cubic Cu3Au(100)/trigonal HfS2(0001) interface by r²SCAN+rVV10 -> shortest film–substrate distance 2.25 Å, interface dipole -0.61 eV
cubic SrMg(110)/cubic InAs(110) interface by r²SCAN+rVV10 -> shortest film–substrate distance 2.79 Å, interface dipole -1.55 eV
rhombohedral Ni3S2(10-11)/orthorhombic BiInO3(110) interface by r²SCAN+rVV10 -> shortest film–substrate distance 1.94 Å, interface dipole 1.05 eV
orthorhombic CuSe2(010)/monoclinic HgCdO2(010) interface by r²SCAN+rVV10 -> shortest film–substrate distance 2.10 Å, interface dipole 0.38 eV
cubic ThRh3(110)/monoclinic HgCdO2(11-1) interface by r²SCAN+rVV10 -> shortest film–substrate distance 2.11 Å, interface dipole -0.97 eV
Pbcn Mo2C(010) on Fddd RuAl2(001) by r²SCAN+rVV10 -> shortest film–substrate distance 2.06 Å, interface dipole -0.06 eV
cubic TbAs(100)/rhombohedral Ba3As2O8(0001) interface by r²SCAN+rVV10 -> shortest film–substrate distance 2.28 Å, interface dipole 2.61 eV
tetragonal NbIr(100)/cubic Mg2Ge(111) interface by r²SCAN+rVV10 -> shortest film–substrate distance 2.52 Å, interface dipole 1.61 eV